At the PBEsol on r2SCAN geometries level, Ti on Hf's site at the I2 stacking fault on (0001) in Hf (P63/mmc) (remark: not checked against measurements) shows a segregation energy (on the site nearest the fault plane, negative if bound) of 0.012 eV and a segregation energy (on the lowest site near the fault, negative if bound) of -0.024 eV.

According to r2SCAN, Mg replacing W at the peak of the γ-surface path for a 1/2[11̄1] displacement on (110) in cubic W (Im3̄m) (remark: not checked against measurements; the reference site may not be converged) has a segregation energy (on the site nearest the fault plane, negative if bound) of -0.542 eV and a change in the fault energy per 1% of sites (estimated for a dilute random solution) of -20.3 mJ/m².

According to PBEsol on r2SCAN geometries, Mn_In at the (111) intrinsic stacking fault in cubic InSb (F4̄3m) (defect charge of -1) (remark: not checked against measurements) has a segregation energy (on the site nearest the fault plane, negative if bound, from the side of the polar fault on which the guest's energy is lower) of 0.006 eV and a segregation energy (on the lowest site near the fault, negative if bound, from the side of the polar fault on which the guest's energy is lower) of -0.006 eV.

At the RPBE on r2SCAN geometries level, Ta on Cu's site at the top of the slip by 1/6[11-2] on (111) in Cu (Fm-3m) (remark: not checked against measurements) shows a segregation energy (on the site nearest the fault plane, negative if bound) of -0.030 eV.